Computed values

SiMe3(OH) adsorbed on bare Co(0001) (molecular adsorption, coverage 1.19 nm⁻²) was studied in vdW-DF2, where its length of the shortest adsorbate-to-surface O-Co bond equals 2.29 Å.